Computed values

When SbTl3 in Pm-3m is calculated with PBEsol+U, the density of states within about 0.4 eV of the Fermi level is 0.469 states/eV per atom.

We ran r2SCAN-L on Ag5Zn2 in P-1 and found that its density of states within about 0.2 eV of the Fermi level is 0.269 states/eV per atom.